First-principles data

Within DFT-PBEsol, Li2MgMnPd4 (R-3m) (-2.4% biaxial strain in the (0001) plane) is found to have a strain along the (0001) plane normal of 1.774 %.
Within PBE+D3(BJ), GaInSSe (P3m1, #156) ((0001)-plane biaxial strain: +1.5%) is found to have a strain along the (0001) plane normal of -0.880 %.